DFT results

formula & symmetry & system & functional & result \\
\hline
BaNiC2 & P4/mmm & - & r²SCAN+rVV10 & formation enthalpy -0.10 eV atom⁻¹ \\
double perovskite Ba$_{2}$ScTaO$_{6}$ & - & - & r2SCAN & density 7.09 g/cc; decomposition energy ΔE$_{d}$ (compound minus competing phases) -104 meV per atom; cohesive energy 6.79 eV atom⁻¹ \\
Bi$_{7}$Se$_{11}$ & #164 & - & r²SCAN+rVV10 & G 15 GPa; Young's modulus 40 GPa \\
Ba$_{2}$Ca$_{2}$Cu$_{2}$Ga$_{2}$O$_{6}$SeS & #51 & - & HSE06+D3 & calculated band gap E$_{g}$ 1.84 eV \\
MgGa$_{2}$SiP$_{4}$ & #31 & - & r2SCAN & G 46 GPa; Young's modulus 116 GPa \\
Sc$_{5}$Ag$_{2}$Sb & #140 & - & r²SCAN+rVV10 & density 5.38 g/cc; cohesive energy 4.21 eV atom⁻¹; DOS(E$_{F}$) 0.98 per eV per atom \\
KAl$_{3}$Si$_{2}$F$_{18}$ & #164 & - & r2SCAN & volume per atom 15.6 Å^3/atom \\
PdPt3Sc4O14 & R-3m & neutral O vacancy & r2SCAN & net moment change per monovacancy (ΔM$_{vac}$) 0.00 Bohr magnetons \\
Na4Ga3Ge3O12(OH) & Cc & - & HSE06 & calculated smallest valence-to-conduction band separation at the same k-point 4.89 eV; bandgap calculated with spin–orbit coupling (SOC) 4.88 eV \\
CsBaTaO$_{4}$ & #129 & - & r²SCAN+rVV10 & calculated band gap E$_{g}$ 2.58 eV \\
TaRh$_{6}$In$_{5}$ & #10 & - & r2SCAN & total magnetic moment per atom 0.00 μB/atom \\
Li$_{9}$MoN$_{5}$ & #82 & - & a fit to the RPA's screening (on r²SCAN's bands) & screening wave vector 1.29 Å⁻¹ \\